Simulation summary

crystal & space group & case & method & near-Fermi-level density of states (DOS, window half-width ≈ 0.4 eV) [states/eV per atom] & strain energy per atom [meV atom⁻¹] & uniaxial stress σ (positive in tension) [GPa] \\
\hline
ReMo$_{3}$S$_{8}$ & P$\bar{6}$m2 & +2% [11$\bar{2}$0] uniaxial strain & GFN1-xTB (tight binding) & 0.199 & 2.353 & 2.130 \\
nonacobalt octasulfide & Fm$\bar{3}$m & -1% [001] uniaxial strain & LDA & 0.375 & 0.949 & -2.431 \\